Computed values

- Ti6ZrMoC4 (space group R3m): HSE enthalpy of formation -0.68 eV/atom